DFT results

optB88-vdW//r2SCAN+rVV10 gives an inhibitor layer of C6H6 (bound by C6H6 → C6H5* + ½ H2) on pristine Mo(110) (cell footprint 1.54 nm²) (remark: r2SCAN+rVV10 missed its lab check on layers' densities and losses) a maximum coverage before sites run out or added molecules gain over 2.0 eV less than the first of 2.6 molecules per nm².

ωB97M-V//r2SCAN+rVV10 gives an inhibitor layer of tris(dimethylamino)(methyl)silane (bound by SiMe(NMe2)3 + H* → SiC5H15N2* + C2H7N) on amorphous SiO₂ surface bearing 4.1 OH groups per nm² (cell footprint 1.45 nm²) (remark: r2SCAN+rVV10 missed its lab check on layers' densities and losses; one patch of a glass that a learned potential made; the slab has a lower form) a maximum coverage before sites run out or added molecules gain over 0.7 eV less than the first of 2.1 molecules per nm².